PBEsol predicts that Sb2AlP2As in P-3m1 has a shear modulus (Hill average) of 40.86 GPa, a Young's modulus (Hill average) of 106.0 GPa, an elastic constant C11 of 135.2 GPa, an elastic constant C12 of 54.40 GPa, an elastic constant C13 of 68.82 GPa and an elastic constant C33 of 129.3 GPa.